Calculated properties

Formula; Space group; Theory; Vibrational free energy (50 K) [meV/atom]; Vibrational free energy (100 K) [meV/atom]; Vibrational free energy (200 K) [meV/atom]; Vibrational free energy (298 K) [meV/atom]; Vibrational free energy (600 K) [meV/atom]; Vibrational free energy (1000 K) [meV/atom]
Rb3K2AuBi2; R-3m; r²SCAN+rVV10; 10; -1; -41; -92; -295; -623
CdSbP; C2; r²SCAN+rVV10; 29; 23; -1; -36; -186; -443